crystal; symmetry; case; theory; remark; surface energy [J/m2]
Ba3Ag2Sn2; C2/m; (010) surface, 12.4 Å film; AM05; doubtful: it includes the strain energy of another functional's geometry; 0.70
Nb2VSe4; C2/m; (010) surface, 6.9 Å film; PBEsol; not the ground state; 1.05
(010) Ge₅S₂Se₂Te surface; Cm, No. 8; slab thickness = 7.8 Å; SG4; doubtful: it includes the strain energy of another functional's geometry; 0.29
Mn5Rh; P-62m; (10-10) surface, 15.1 Å film; SevenNet-0 (machine-learned potential); -; 2.25
Ti2RhSi2; P4/mbm; (100) surface, 12.2 Å film; r²SCAN+SOC; -; 2.34
Ni3AuInBi; P3m1; (11-20) surface, 6.6 Å film; SevenNet-0 (machine-learned potential); -; 0.65
AgCuAl4; P3m1; (11-20) surface, 5.7 Å film; r²SCAN+rVV10; doubtful: the cells may differ in a second way, such as a distortion that only some of them made, so their differences needn't come from the stated change; 1.19
(110) Sc₄Ru₃Si surface; P4/mmm, No. 123; slab thickness = 9.1 Å; PBEsol; -; 1.97
(100) ordered YAs₀.₂Sb₀.₈ surface; I4/mmm, No. 139; slab thickness = 8.6 Å; LDA; doubtful: it includes the strain energy of another functional's geometry; 1.26
(0001) Ru₃Co surface; P6₃/mmc, No. 194; slab thickness = 8.3 Å; SevenNet-l3i5 (machine-learned potential); -; 2.57
(101̄1) IrCo surface; P3̄m1, No. 164; slab thickness = 4.4 Å; r²SCAN; doubtful; 2.85
(100) FrCuO₂ surface; Cmcm, No. 63; slab thickness = 5.5 Å; r²SCAN+D4; -; 0.21
RbSb2Se4; P-1; (001) surface, 9.3 Å film; PBEsol+D3; doubtful: it includes the strain energy of another functional's geometry; 0.42
Y3ScAg2; P4/mmm; (110) surface, 10.0 Å film; PET-OMat-S (machine-learned potential); -; 0.84
(110) Ba₄P₂O surface; Cmce, No. 64; slab thickness = 16.2 Å; r²SCAN; -; 0.59
(100) ZrGa₂Al surface; I4̄m2, No. 119; slab thickness = 3.9 Å; MACE-MPA-0 (machine-learned potential); -; 1.45
(112̄0) Ba₂PtAl₂ surface; R3̄m, No. 166; slab thickness = 6.4 Å; PET-OMAD-S (machine-learned potential); -; 0.64
Ba6Pd2Zn; P-31m; (11-20) surface, 3.9 Å film; PBEsol; -; 0.48
(112̄0) LiN₃ surface; R3̄m, No. 166; slab thickness = 8.1 Å; r²SCAN; -; 0.23
(100) LiCdPSe₄ surface; I4̄, No. 82; slab thickness = 9.3 Å; r²SCAN; -; 0.25
Sc4CSn2; I4/mmm; (001) surface, 22.2 Å film; r²SCAN; -; 0.66
(112̄0) KCaSbI₆ surface; P312, No. 149; slab thickness = 3.9 Å; PBEsol; -; 0.17
(0001) hcp Ba surface; P6₃/mmc, No. 194; slab thickness = 14.2 Å; MS-PBEl; -; 0.29
(101̄0) CaMgAu₂ surface; R3̄m, No. 166; slab thickness = 9.4 Å; r²SCAN; -; 0.88
(100) ScCuOS surface; P4/nmm, No. 129; slab thickness = 14.4 Å; PBEsol; doubtful: the cells may differ in a second way, such as a distortion that only some of them made, so their differences needn't come from the stated change; 0.86
(111) Mg₆Ga₂N surface; Fm3̄m, No. 225; slab thickness = 14.9 Å; r²SCAN+D3(BJ)+SOC; doubtful: it includes the strain energy of another functional's geometry; 0.97
(001) NbRh surface; P2/m, No. 10; slab thickness = 4.5 Å; PET-OMAD-S (machine-learned potential); -; 2.12
(112̄0) BaSr₂Ca₄ surface; P3m1, No. 156; slab thickness = 6.0 Å; AM05; doubtful: it includes the strain energy of another functional's geometry; 0.63
NbSn2; I4/mmm; (100) surface, 5.4 Å film; HSE06; doubtful: it includes the strain energy of another functional's geometry; 1.36
PbCd2STe2; P3m1; (11-20) surface, 4.7 Å film; HSE06; -; 0.17
(100) ordered In₀.₆Ga₀.₄P surface; Imm2, No. 44; slab thickness = 8.0 Å; LDA; doubtful: it includes the strain energy of another functional's geometry; 0.87
(110) SnPo surface; F4̄3m, No. 216; slab thickness = 12.7 Å; LDA; doubtful: the cells may differ in a second way, such as a distortion that only some of them made, so their differences needn't come from the stated change; 0.09